Simulation summary

With HSE06 hybrid DFT, we obtain for S on Si's site near the interface of pseudomorphic Si0.75Ge0.25 on Si(001) (depth 2.1 Å in Si0.75Ge0.25 from interface 1, 4 Si nearest neighbours) (remark: one site in one model; this method missed its lab check) a +2/+1 CTL relative to the Si0.75Ge0.25 VBM of 0.25 eV, an E_C − E_t (+2/+1, Si0.75Ge0.25) of 0.66 eV, a thermodynamic transition level ε(+2/+1) relative to the Si valence band maximum of 0.51 eV, a trap level depth E_c − E_t for the +2/+1 transition, relative to E_c of silicon of 0.61 eV, a +1/0 CTL relative to the Si0.75Ge0.25 VBM of 0.69 eV and an E_C − E_t (+1/0, Si0.75Ge0.25) of 0.22 eV.
With r2SCAN meta-GGA, we obtain for interstitial H near the interface of SiO2 on Si0.75Ge0.25(110) strained to Si (d = 4.3 Å from interface 1 into a-SiO2, bonding: 1 Si (q = +1), 1 Si (q = -1)) (remark: one site in one model; its rebonding leaves an atom further out short of a bond; the same calculation in HSE06 missed its lab check) a +1/-1 CTL relative to the Si0.75Ge0.25 VBM of 0.21 eV.